First-principles data

compound; space group; system; functional; CBM effective mass [m_0]
Ga5P3As2; R3m, no. 160; -; DFT (PBEsol); 0.12
Ta2MoWO11; R3m, no. 160; -; PBE+D3(BJ); 0.72
BiSbSe2Te; R3m, no. 160; -; r2SCAN+rVV10; 0.15
InGaSSe; R3m, no. 160; -; PBE+D3(BJ); 0.12
Cs2NbSbO6; Fm-3m, no. 225; -; DFT (PBEsol); 0.33
InGaTe2; P63mc; sheet, 2 layers; r2SCAN+D3(BJ)-ATM; 0.29
rhombohedral Sb2Te3; -; nanosheet, 1 layer; PBE+D3(BJ); 0.10
SnSiO4; P2, no. 3; -; DFT (PBEsol); 0.49